Calculated properties

surface reaction MoCl(ads) → Mo(ads) + Cl(ads) on Si-terminated Mo3Si(110) by harmonic transition-state theory on r2SCAN+rVV10//rev-vdW-DF2 (remark: the same calculation in rev-vdW-DF2 missed its lab check on barriers) -> log10 of the forward rate coefficient in s⁻¹ at 200 °C 0.5, log10 of the forward rate coefficient in s⁻¹ at 300 °C 2.6, log10 of the forward rate coefficient in s⁻¹ at 400 °C 4.0, log10 of the reverse rate constant in s⁻¹ at 300 °C, per site at unit coverages 11.6
wolfram [Im-3m, No. 229], Ni impurity by DFT-r2SCAN (remark: this method missed its lab check on differences between solutes) -> activation energy for vacancy-mediated diffusion at equilibrium, referenced to the most stable site 5.10 eV